Q: What does DFT-LDA give for scandium aluminum germanide (ScAlGe) (space group P-62m) (remark: doubtful: it includes the strain energy of another functional's geometry)?
A: The E_form is -0.60 eV per atom.

Q: What does HSE06 hybrid DFT give for RbKNaTiOF5 (space group Imm2)?
A: The E_form is -3.17 eV per atom.